a-La2O3/a-HfO2 interface with a nearby oxygen vacancy, 2.2 Å into the amorphous HfO2 from interface 2, at a site bonded to 4 Hf
functional: HSE06
remark: one site in one model; the glass itself may hold the carrier; this method missed its lab check; includes rebonding
offset ΔQ of the potential energy minima in the configuration coordinate diagram, 0/-2: 15.8 amu^½ Å

H_i in a-In-Ga-Zn-O (In:Ga:Zn = 4:2:3), 168-atom sample no. 6
functional: r2SCAN + transition-state theory
remark: a learned potential made the glass; not checked against measurements
ratio of proton to deuteron diffusion coefficients at 100 °C: 1.4
ratio of proton to deuteron diffusion coefficients at 300 °C: 1.3

clean adatom-covered Ge(111)-(2×2) surface, neutral Se atom on Ge's site, 1.66 nm² cell
functional: RPBE//r2SCAN+rVV10
remark: r2SCAN+rVV10 missed its lab check; the dopant has lost some of that site's bonds
segregation energy from the sixth atomic layer to an adatom site, negative if favourable: -1.68 eV
segregation energy from the sixth atomic layer to the second atomic layer, negative if favourable: -1.46 eV

cubic tantalum nitride (TaN) (space group Fm-3m), isolated 0.47 nm thick (110) slab, 3 atomic layers
functional: PBEsol + non-self-consistent spin-orbit coupling on rescaled r2SCAN geometries
remark: functionals differ widely on its moments
DOS at EF: 0.571 states/(eV atom)

lanthanum-doped HfO2 in the polar Pca2_1 phase, La on 6.25% of cation sites with compensating V_O on 1.56% of O sites, (001) film at -3% biaxial strain, one quasi-random Hf30La2O63 cell, uniform polarization reversal with oxygen crossing the cation planes, through Pbcm
functional: r2SCAN+rVV10
V‡ per cation site: 32.45 Å^3
calculated band gap (at the transition state): 3.83 eV

gas-phase dissociative ionization e⁻ + MoCl5(OSiMe3) → MoCl5⁺ + OSiMe3 + 2 e⁻
functional: r2SCAN-D4//ωB97X-D3(BJ)
remark: not checked against measurements
Eth (thermochemical, 0 K): 11.64 eV

a 4-layer stack of GaS in AbbA CaaC AbbA BaaB stacking, sites lettered from the bottom, anions in capitals
functional: LDA
remark: not checked against measurements
in-plane lattice parameter a constrained to the monolayer value: 3.532 Å
dipole potential step (upper vacuum relative to lower vacuum): -0.4 mV
out-of-plane 2D polarization (positive upward): -0.004 pC/m

amorphous Ga-Zn oxide (Ga:Zn = 2:1), O atom (bonded to 3 Ga and 1 Zn; 2.70 Å from the defect) at an O vacancy (charge 0; the missing O was bonded to 3 Ga; nearest metals Ga at 1.5 Å, Ga at 1.9 Å, Ga at 2.2 Å, Ga at 3.1 Å and Zn at 3.4 Å)
functional: HSE06 on r2SCAN geometries
remark: such values missed their lab check; a learned potential made the glass; includes a lasting rearrangement of the glass
C_Q(¹⁷O): 2.45 MHz

initially bare Mo(110), then modified (added H: 4.8 per nm²), recoil ejection of MoH from the surface, kick along the outward normal to the group MoH as a whole with ligands that it shared with its neighbours, which has 10 Mo-Mo, 1 Mo-H and 2 H-Mo bonds to the surface and whose Mo lies 1.10 Å below the highest atom, 0.84 nm² cell at 0 K, one trajectory after a recoil of 7.958 eV, the departing fragment being the kicked atoms with any ligands that hung on them, less any that have broken away
functional: r2SCAN molecular dynamics
restoring (binding) force on the ejecting fragment at 150.39 fs: 0.94 eV/Å
restoring (binding) force on the ejecting fragment at 198.79 fs: 0.54 eV/Å

clean Si(001)-2×1, strained by −1.5% in its plane, neutral Bi atom on Si's site, 2.29 nm² cell
functional: rev-vdW-DF2//r2SCAN+rVV10
remark: r2SCAN+rVV10 missed its lab check; may include the trapping of the dopant's carrier; the reference's carrier lies at the surface, so it depends on that one's depth
ΔE_seg (L9 → L1, surface layer), <0 favourable: -2.23 eV
ΔE(9→2), negative when favorable: -0.68 eV
E(layer 3, between dimer rows) − E(layer 9): -0.45 eV
E_seg(9→3), site below a dimer row, negative = favourable: -0.25 eV
energy change on moving the atom from the ninth to the fourth layer, between dimer rows: -0.40 eV
E_seg, 9th → 4th layer, under a dimer row (negative if favorable): -0.21 eV

the reaction Al(CH3)2Cl* → Al(CH3)2* + Cl* on Al/Co-terminated CoAl(110) precovered with 3.3 PF3 per nm², 0.91 nm² cell
functional: harmonic transition-state theory on RPBE//rev-vdW-DF2
remark: the saddle is mainly another motion than the bond's breaking; may be too fast, as any rise to the separated fragments isn't counted
log10 of the reactive sticking coefficient at 300 °C, neglecting site blocking by the layer: -10.7

aqueous conversion of [Co(C2H8N2)3]²⁺ (octahedral, quartet, ligand bound by 6 amine N) to [Co(C2H8N2)3]²⁺ (octahedral, doublet, ligand bound by 6 amine N), ligand, in any protonation state: ethylenediamine
functional: ωB97M-V/SMD//B3LYP-D4 with no outer waters
remark: not checked against measurements
standard free energy change ΔG° at 25 °C: 33.9 kJ/mol